Calculated properties

Crystal, Space group, Method, Highest infrared-active longitudinal optical mode frequency [cm⁻¹]
monoclinic Ca2LaSbO6, "P21/c, no. 14", r²SCAN, 702